DFT results

Compound & Case & Theory & Remark & Energy of the lowest split conduction-band-edge level in the doped crystal relative to the undoped edge [eV] & Lowest-sublevel spectral weight of the split conduction band minimum (CBM) [%] & E(2nd-lowest split CBM level, doped) − E_CBM(undoped) [eV] & Spectral weight of the second-lowest CBM-derived level [%] \\
\hline
ZnO (hexagonal, P63mc) with 6.25% Ge occupancy on the Zn site (2.6×10²¹ cm⁻³) & periodic array of neutral dopants, at the undoped r2SCAN lattice, site symmetry m, no spin-orbit coupling & LAK on r2SCAN geometries & not checked against measurements; the conduction band edge is ill-defined & -1.180 & 27 & 0.869 & 58 \\